Computed values

YVO4 in Cmcm; HSE06+BSE; binding energy Eb of the lowest-energy direct exciton 1.730 eV; excitation energy of the lowest-lying bright excitonic state 3.336 eV; index of refraction at 589 nm (excitons included) 1.983; vs lab value: YVO4 (tetragonal, I41/amd): refractive index 2.1 (single crystal, average index)
WVSiN in Pmm2; DFT (r2SCAN); V/N 12.1 Å3/atom
CaRu2Al3 in P4/mmm; r²SCAN+SOC; density of states N(E) averaged over approximately EF ± 0.2 eV 0.489 states/eV per atom
Zr₂Se₃Te in P3m1, trigonal; vdW-DF-cx; calculated band gap 0.00 eV
Lu₄O in Pm3̄m, cubic; MACE-MPA-0 (machine-learned potential); lowest ω_opt(Γ) (< 0 if imaginary) 80.63 cm^-1
Ag₂Sc₂S₃Se in C2, monoclinic; DFT (r2SCAN) (remark: without LO-TO splitting); highest Γ-point phonon frequency 350 cm^-1
BSiSbN₄ in R3, rhombohedral; hybrid DFT (HSE06); D_calc 3.546 g/cm³; mean nearest-neighbour distance 1.552 Å; lattice parameter a 4.839 Å; lattice parameter c 15.01 Å; avg. NN distance at the Sb site (4 neighbors) 1.955 Å
BaZn₂GaSi in I4mm, tetragonal; DFT (PBEsol); calculated band gap 0.00 eV